[LDA] L12 AuCu3 [Pm-3m]: electronic DOS in a window of about ±0.2 eV centered on the Fermi energy = 0.265 states/eV per atom, ⟨vF⟩ = 8.708 10⁵ m/s